First-principles data

According to r2SCAN on r2SCAN+rVV10 geometries, a surface Pd atom (bonded to 9 Pd, and to Si and Cl of the adsorbate; 0.2 Å above the adsorbate-free surface's top heavy atom) beside reacted Si2Cl6 (split into Cl3Si (on Pd), 2 × Cl (on Pd) and ClSi (on Pd)) on bare Pd(111) surface (coverage 0.95 per nm²) (remark: other products may be lower) has a Bader effective charge of palladium in the ground state of -0.17 e and a Bader charge of Pd with the core hole (hole charge included) of 0.10 e.